derived from the RPA on formation and cohesion (on r2SCAN's orbitals) run on Ti3Zn (No. 221) finished: RPA-calculated compound formation energy ΔEf per Zn = -0.20 eV